Simulation summary

When Sr2ZrSnO6 [I4/m] is calculated with rigid-ion Morse (force field), the average volume per atom is 14 Å³/atom.
When spinel cadmium aluminate is calculated with PBE, the average volume per atom is 11 Å³/atom.